Simulation summary

ZnO(0001) (wurtzite, hydroxylated, 5.6 bridging OH/nm²), surface Zn atom (bonded to 3 O, and to O of the adsorbate; 1.3 Å below the adsorbate-free surface's top heavy atom) beside intact adsorbed MeOH, surface coverage 0.92 nm⁻²; r2SCAN ΔSCF on r2SCAN+rVV10 geometries (remark: the slab has an unscreened polarization field; the slab's own field lowers the top's lines by roughly 0.2 eV against the substrate's; its calibration, in a metal, may not carry over; a bond of the surface opens); core-level Zn 2p3/2 binding energy (from the vacuum level of the adsorbate-free surface, calibrated to one measured line): 1024.65 eV
Hf(NMe2)4 adsorbed on amorphous HfO2 with 6.7 OH per nm², adsorbed as the whole molecule, 0.84 per square nanometre; RPBE-D3//r2SCAN+rVV10 (remark: not checked against measurements; one small patch, and a learned potential made the glass; at best metastable, as a reacted form is lower in r2SCAN+rVV10; a bond of the surface opens); adsorption energy (negative if bound): -1.83 eV
O + Kr system (two neutral atoms in free space), most stable electronic state found, plus sign indicates excess positive charge on the Kr side; scalar-relativistic r2SCAN; dipole moment (0.45 Å apart): 0.08 D; dipole moment (0.5 Å apart): 0.40 D; dipole moment (0.6 Å apart): -2.98 D; dipole moment (0.7 Å apart): -2.86 D; dipole moment (0.8 Å apart): -2.30 D; dipole moment (0.9 Å apart): -1.51 D
reaction Ta(N(CH3)2)2N* → Ta(N(CH3)2)N* + N(CH3)2* on N-terminated ε-TaN(10-11); RPBE//rev-vdW-DF2; activation barrier from the adsorbed reactant: 0.97 eV
HCl adsorbed on fluorinated bixbyite In2O3(111), with 3.4 bridging F per nm², coverage 0.56 per nm², intact; RPA+rSE@PBEsol//r2SCAN+rVV10 (remark: not checked against measurements; at best metastable, as a reacted form is lower in r2SCAN+rVV10); adsorption energy (negative if bound): -0.21 eV
hydrogen interstitial defect in a-In-Ga-O, In/Ga = 3/1, averaged across samples; HSE06 (remark: a learned potential made the glass; the activation energy is too high, to judge by measurements); long-range migration barrier from the deepest site (charge +1): 1.30 eV
ZrO₂ with the monoclinic P21/c structure, Zn acceptors on 6.25% of the cation sublattice, O-site vacancies (3.12%) providing charge compensation, 0 GPa, Zr₃₀Zn₂O₆₂ quasirandom supercell, single configuration; LDA (remark: not checked against measurements); mean optical permittivity: 5.19
adsorbate-free Cu(111), O atom (bonded to C and Hf; one of 2 alike) of intact adsorbed Hf(OMe)4, surface coverage 1.14 nm⁻²; PBEsol ΔSCF on r2SCAN+rVV10 geometries (remark: its lab check passed, but had no case like this; the hole is probably overscreened in this small cell; a charge-transfer final state, so the main line may lie higher); core-level O 1s binding energy (from the Fermi level, calibrated to one measured line): 531.34 eV
Hf₀.₅Zr₀.₅O₂ in the polar orthorhombic Pca2_1 structure with Y replacing 3.12% and Ga replacing 3.12% of the cations, charge-balanced by vacancies on 1.56% of the O sites, zero stress, one Hf₁₅Zr₁₅YGaO₆₃ SQS supercell, best unconstrained minimum-energy path found for switching 32 f.u.; PBEsol (remark: not checked against measurements); switching barrier: 32.4 meV per formula unit
c-C5(ads) → CCCCC(ads) on Ru(101̄5), ring-C5: a ring of bare carbon atoms; optB88-vdW//rev-vdW-DF2 (remark: the same calculation in rev-vdW-DF2 missed its lab check); activation barrier from the adsorbed reactant: 0.19 eV
H_i point defect near the interface of a-HfO₂ on a-InGaZn₄O₇, 5.8 Å deep in the amorphous HfO₂ measured from interface #2, number of bonds: 1 to O for charge +1 e, 2 to Hf for charge -1 e; HSE06 (remark: one site in one model; a metastable level; this method missed its lab check; includes rebonding); vertical level above valence band of amorphous InGaZn4O7 (charge -1 to 0): 0.26 eV; relaxation energy after the vertical transition (charge -1 to 0): 1.79 eV; mass-weighted displacement ΔQ between the charge states (0/-1): 20.6 amu^½ Å
gas-phase abstraction MoH2Cp2 + Cl → MoHCp2 + HCl; ωB97X-D3(BJ); reaction entropy at 298 K and 1 bar: 32.1 J/(mol K); zero-point contribution to the reaction enthalpy: -7.7 kJ/mol
wurtzite AlN, interstitial Cr (Crᵢ); r2SCAN with HSE06 band edges (remark: a lower state may be missing; less sure for a partly filled d or f shell; the host's gap may be too narrow); transition level above valence band (+1/0): 4.35 eV; transition level below conduction band (+1/0): 1.25 eV
gas-phase reaction Ta(O)Et3 → Ta(O)Et2 + Et; r2SCAN-D4//PBE0-D3(BJ); bond dissociation enthalpy at 298 K: 286.4 kJ/mol
reaction AsFCl₂(g) + e⁻ → AsFCl⁻(g) + Cl(g); r2SCAN-D4//ωB97X-D3(BJ) (remark: not checked against measurements); thermochemical threshold energy at 0 K: 2.02 eV
amorphous multicomponent oxide with In, Ga and Zn cations in a mole ratio of 3:1:2, O atom (bonded to 1 In, 1 Ga and 2 Zn; 3.76 Å from the defect) at interstitial H (charge -1; as a hydroxyl; nearest metals Zn at 2.3 Å, Zn at 2.5 Å, In at 2.8 Å, In at 2.8 Å and Zn at 2.9 Å); r²SCAN (remark: not checked against measurements; a learned potential made the glass; it may ionize in a larger cell; metals trap two of the electrons, and in HSE06 such forms are almost never as stable as charge +1; without the cell's charged background, about 0.2 eV higher per unit of positive charge; with the core hole its sign may differ); initial-state O 1s binding-energy shift (relative to its element's mean in the defect-free film): 0.11 eV; initial-state O 1s binding-energy shift (relative to the same atom without the defect): -0.14 eV
dissociative ionization channel In(allyl)(g) + e⁻ → In(g) + allyl⁺(g) + 2 e⁻; r2SCAN-D4//ωB97X-D3(BJ) (remark: not checked against measurements; a structure keeps a stray imaginary mode); thermochemical threshold energy at 0 K: 10.11 eV
ferroelectric TaLiO₃, Ga-for-Ta substitution (Ga_Ta); r2SCAN with HSE06 band edges (remark: the carriers may be the host's own; a charge may not be stable; a further charge may be stable); highest stable charge: 4 e
an isolated pair of neutral Ga and As atoms, lowest electronic state found, spin-unrestricted; scalar-relativistic r2SCAN; net number of unpaired spins (2 Å apart): 2; net number of unpaired spins (2.2 Å apart): 2
the reaction SiH3Cl* → SiH2Cl* + H* on Si-terminated NiSi2(111); harmonic transition-state theory on RPBE//rev-vdW-DF2 (remark: the reactant is unbound in this method, so this means little); log10 of the forward rate constant in s⁻¹ (200 °C): 5.8; log10 of the forward rate constant in s⁻¹ (300 °C): 6.8; log10 of the forward rate constant in s⁻¹ (400 °C): 7.5
tetragonal NbAl₃ [I4/mmm, #139], Nb_Al–V_Al defect complex, D0₂₂ phase; PBEsol + transition-state theory with r2SCAN vibrations (remark: the same calculation in r2SCAN missed its lab check on diffusion in compounds); log10 of the defect's own diffusion coefficient in cm²/s at 300 °C (along c): -15.8
splitting of SiF₃-OGe(OH)₃ (model cluster for the oxide of SiGe) at its Si–O bond with OH⁻ as the etchant in aqueous medium, 3 additional explicit water molecules, 1 M etchant, associative mechanism; B3LYP-D4/C-PCM (remark: this method missed its lab check); Gibbs energy rise at 25 °C (between the two points that set ωB97M-V's barrier): 63.1 kJ/mol
Ge [Fd-3m], Hf on Ge's site at the coherent twin boundary on (111), charge 0; PBEsol on rescaled r2SCAN geometries (VASP) (remark: not checked against measurements); segregation energy (on the site nearest the fault plane, negative if bound): -0.153 eV
low-density amorphous structure of InGaZnO₄ at 5.24 grams per cubic centimetre, O atom (neighbours Zn at 1.96 Å (which has 4 O), Zn at 1.98 Å (4 O), In at 2.19 Å (6 O), In at 2.22 Å (4 O); 2.51 Å from the defect) at an O vacancy (charge 0; the missing O was bonded to 2 In and 1 Zn; nearest metals In at 1.6 Å, In at 1.7 Å, Zn at 2.2 Å, Ga at 3.2 Å and Zn at 3.3 Å); r2SCAN with a full core hole (remark: such values missed their lab check; a learned potential made the glass); shift of the onset of the O K-edge absorption (relative to the same atom without the defect): -0.16 eV; shift of the centroid of the O K-edge absorption (relative to the same atom without the defect): -0.10 eV
gas-phase ion-pair formation e⁻ + CuCl(thf) → CuCl⁻ + THF⁺ + e⁻, thf: tetrahydrofuran; B2GP-PLYP-D3(BJ)//ωB97X-D3(BJ) (remark: not checked against measurements); thermochemical threshold energy at 0 K: 9.55 eV
reaction cyclo[CCCHCHCH]* → CCHCHCHC* on Si/Ti-terminated C54-TiSi2(131) (axes a < b < c); rev-vdW-DF2 (remark: not checked against measurements); reaction energy (each species adsorbed separately): 0.48 eV
H interstitial near the amorphous HfO₂/monolayer WSe₂ interface, 6.7 Å deep in the amorphous HfO₂ measured from interface #2, number of bonds: 1 to O for charge +1 e, 2 to Hf for charge -1 e; TASK (remark: one site in one model; shallow levels aren't counted); stable charge with the Fermi level at the VBM of monolayer WSe2: 1 e; stable charge with the Fermi level at the CBM of monolayer WSe2: -1 e
Si dangling bond backed by two C and one N near the nitrided SiO₂/4H-SiC(112̄0) interface, 0.6 Å into the 4H-SiC from interface 1, total charge 0, reaction: Si-H + HF → Si-F + H2; r²SCAN (remark: one path at one site in one model; the products have a lower arrangement; not checked against measurements); energy of the final state relative to the neutral passivated site alone and HF in the gas: -0.56 eV
the gas-phase dissociative electron attachment e⁻ + SeF4 → SeF3⁻ + F; ωB97M-V//ωB97X-D3(BJ) (remark: not checked against measurements); thermochemical threshold energy at 0 K: 0.67 eV
MeCHO adsorbed on bare Co(0001), adsorbed as the whole molecule, 1.19 per square nanometre; r2SCAN+rVV10 (remark: this method missed its lab check); adsorption energy (negative if bound): -1.24 eV
clean, stepped (001) surface of silicon (2×1, SB steps, rebonded edge), reaction H2O(g) → OH* + H* (dissociative adsorption) at the two atoms of the upper terrace's last dimer (bare Si and bare Si), surface cell area 4.73 nm²; RPBE//r2SCAN+rVV10 (remark: r2SCAN+rVV10 missed its lab check on barriers; the steps were kept buckled, though a level form with spins is lower in some methods); activation barrier (from the adsorbed state): 0.45 eV; transition-state energy (relative to the separated reactants): -0.02 eV; reverse barrier: 2.04 eV
rutile-phase TiO₂ containing 2 Al in place of Ti and 1 vacant O site per 8 formula units, lowest-energy configuration found, (110) film strained 50% of the way to the MoO₂ lattice, space group Cm, ideal rutile axes with a ≤ b; PBEsol on r2SCAN+rVV10 geometries (remark: not checked against measurements); mean Born effective charge of O along a: -2.51 e; mean Born effective charge of O along b: -2.51 e; mean Born effective charge of O along c: -3.08 e